Computed values

r²SCAN+rVV10 gives sphalerite-type GaN with B occupying 25% of the cation sublattice (zero stress, one Ga36B12N48 special quasirandom structure (SQS)) (remark: not checked against measurements) a lattice constant a of 4.278 Å.
optB88-vdW//r²SCAN+rVV10 predicts that the reaction RuO4 → Ru* + O* + O* + O* + O* (in which further bonds part too) on bare C54-phase TiSi2(001) (lateral cell area: 1.57 nm²) (remark: r2SCAN+rVV10 missed its lab check on barriers; a higher saddle may lie on the way; a lower path may exist; other bonds change too; the slab has a lower form) has a ΔE_TS (vs. separated reactants) of -10.23 eV and a largest on-path barrier, referenced to a local minimum along the path of 0.06 eV.
CCSD(T)//ωB97X-D3(BJ) gives the gas-phase ion-pair formation e⁻ + GeHMe2Cl → GeHMe2⁺ + Cl⁻ + e⁻ (remark: not checked against measurements) a thermochemical onset at 0 K of 7.63 eV.
scalar-relativistic r²SCAN predicts that the Te + Te system (two neutral atoms in free space) (ΔE = E_pair − ΣE_atom, lowest electronic state identified) (remark: not checked against measurements) has a pair potential V(r) at r = 0.8 Å of 778.5 eV, a pair potential V(r) at r = 0.9 Å of 495.9 eV, a pair potential V(r) at r = 1 Å of 316.5 eV, a pair potential V(r) at r = 1.1 Å of 205.4 eV, a pair potential V(r) at r = 1.2 Å of 136.1 eV and a pair potential V(r) at r = 1.3 Å of 91.71 eV.